Simulation summary

Within optB86b-vdW on r2SCAN geometries, Zr migration by the vacancy mechanism in Ti2AlC (P63/mmc) (on Al's site, paired with a vacancy of Al) (remark: the same calculation in r2SCAN missed its lab check; an upper bound; diffusion in real samples may be far faster) is found to have an activation energy of diffusion with equilibrium vacancies (against bulk Al) of 3.82 eV.
Vacancy-mediated migration of calcium in diniobium nitride (P-31m) (on Nb's site, paired with a vacancy of Nb, rich limits set by the pure elements or spontaneous vacancies, ignoring other compounds) was studied in optB86b-vdW on r2SCAN geometries (remark: the same calculation in r2SCAN missed its lab check; diffusion in real samples may be far faster), where its activation energy of diffusion with equilibrium vacancies (Nb-rich) equals 6.24 eV and its activation energy of diffusion with equilibrium vacancies (N-rich) equals 4.66 eV.
Within r2SCAN, nickel vacancy hopping in Ni2Al3 (P-3m1) (self-diffusion, rich limits set by the pure elements or spontaneous vacancies, ignoring other compounds) (remark: this method missed its lab check; the whole cell distorts, so it may depend on the cell's size; diffusion in real samples may be far faster) is found to have an activation energy of diffusion with equilibrium vacancies (Ni-rich) of 4.71 eV and an activation energy of diffusion with equilibrium vacancies (Al-rich) of 3.11 eV.
Within optB86b-vdW on r2SCAN geometries, vacancy-mediated migration of palladium in rhodium silicide (Pnma) (on Rh's site, paired with a vacancy of Rh, axes b < a < c, rich limits set by the pure elements or spontaneous vacancies, ignoring other compounds) (remark: the same calculation in r2SCAN missed its lab check; an upper bound; diffusion in real samples may be far faster) is found to have an activation energy of diffusion with equilibrium vacancies (Rh-rich) of 5.45 eV and an activation energy of diffusion with equilibrium vacancies (Si-rich) of 3.89 eV.
Vacancy-mediated migration of iron in tungsten carbide (P-6m2) (on C's site, paired with a vacancy of C, rich limits set by the pure elements or spontaneous vacancies, ignoring other compounds) was studied in PBEsol on r2SCAN geometries (remark: the same calculation in r2SCAN missed its lab check; an upper bound; a lower path may be missing; diffusion in real samples may be far faster), where its activation energy of diffusion with equilibrium vacancies (W-rich) equals 3.74 eV and its activation energy of diffusion with equilibrium vacancies (C-rich) equals 4.23 eV.
Within r2SCAN, vacancy-mediated migration of calcium in ScAl (Pm-3m) (on Sc's site, paired with a vacancy of Sc, rich limits set by the pure elements or spontaneous vacancies, ignoring other compounds) (remark: this method missed its lab check; the whole cell distorts, so it may depend on the cell's size; an upper bound; diffusion in real samples may be far faster) is found to have an activation energy of diffusion with equilibrium vacancies (Sc-rich) of 2.90 eV and an activation energy of diffusion with equilibrium vacancies (Al-rich) of 1.91 eV.
Within optB86b-vdW on r2SCAN geometries, Pt migration by the vacancy mechanism in TiSi (Pnma) (on Si's site, paired with a vacancy of Si, axes b < c < a, rich limits set by the pure elements or spontaneous vacancies, ignoring other compounds) (remark: the same calculation in r2SCAN missed its lab check; an upper bound; diffusion in real samples may be far faster) is found to have an activation energy of diffusion with equilibrium vacancies (Ti-rich) of 3.96 eV and an activation energy of diffusion with equilibrium vacancies (Si-rich) of 5.51 eV.
Within RPBE on r2SCAN geometries, Sb migration by the vacancy mechanism in Nb (Im-3m) (on Nb's site, paired with a vacancy of Nb) (remark: the same calculation in r2SCAN missed its lab check on differences between solutes) is found to have an activation energy of diffusion with equilibrium vacancies of 2.97 eV and an activation energy of diffusion at a fixed vacancy concentration of 0.36 eV.
Vacancy-mediated migration of zinc in niobium nitride (P-6m2) (on Nb's site, paired with a vacancy of Nb, rich limits set by the pure elements or spontaneous vacancies, ignoring other compounds) was studied in RPBE on r2SCAN geometries (remark: the same calculation in r2SCAN missed its lab check; diffusion in real samples may be far faster), where its activation energy of diffusion with equilibrium vacancies (Nb-rich) equals 4.80 eV and its activation energy of diffusion with equilibrium vacancies (N-rich) equals 2.89 eV.
Within r2SCAN, vacancy-mediated migration of manganese in zirconium disilicide (Cmcm) (on Zr's site, paired with a vacancy of Zr, axes c < a < b, rich limits set by the pure elements or spontaneous vacancies, ignoring other compounds) (remark: this method missed its lab check; diffusion in real samples may be far faster) is found to have an activation energy of diffusion with equilibrium vacancies (Zr-rich) of 7.10 eV and an activation energy of diffusion with equilibrium vacancies (Si-rich) of 5.51 eV.
Within optB86b-vdW on r2SCAN geometries, vacancy-mediated migration of scandium in tungsten disilicide (I4/mmm) (on W's site, paired with a vacancy of W, rich limits set by the pure elements or spontaneous vacancies, ignoring other compounds) (remark: the same calculation in r2SCAN missed its lab check; may not be converged with the cell's size; an upper bound; diffusion in real samples may be far faster) is found to have an activation energy of diffusion with equilibrium vacancies (W-rich) of 9.23 eV and an activation energy of diffusion with equilibrium vacancies (Si-rich) of 8.31 eV.
Ge migration by the vacancy mechanism in Hf (P63/mmc) (on Hf's site, paired with a vacancy of Hf) was studied in r2SCAN (remark: this method missed its lab check on differences between solutes), where its activation energy of diffusion with equilibrium vacancies equals 3.19 eV and its activation energy of diffusion at a fixed vacancy concentration equals 0.67 eV.